vdW-DF-cx gives orthorhombic Cd2Rb3KCl4Br4 in Amm2 (remark: doubtful: it includes the strain energy of another functional's geometry) a formation energy referenced to the I4/mmm phases of Rb2CdCl2Br2 and K2CdCl2Br2 of 0.611 meV per atom.